Q: What does binary-encounter-Bethe (BEB) theory on G0W0 levels//ωB97X-D3(BJ) give for gaseous SnCl3(acac) (name: (acetylacetonato)trichlorotin) (remark: not checked against measurements)?
A: The electron energy at the peak of the ionization cross section is 74 eV.

Q: What does binary-encounter-Bethe (BEB) theory on G0W0 levels//ωB97X-D3(BJ) give for gaseous Ge(SiH3)4 (name: tetrakis(silyl)germane) (remark: not checked against measurements)?
A: The electron energy at the peak of the ionization cross section is 56 eV.

Task: estimate the binary-encounter-Bethe (BEB) theory on G0W0 levels//ωB97X-D3(BJ) result for gaseous SiEt2 (name: diethylsilicon) (remark: not checked against measurements).
Answer: electron energy at the peak of the ionization cross section 66 eV

Task: estimate the binary-encounter-Bethe (BEB) theory on G0W0 levels//ωB97X-D3(BJ) result for gaseous TePhCl (name: chloro(phenyl)tellurium) (remark: not checked against measurements).
Answer: electron energy at the peak of the ionization cross section 66 eV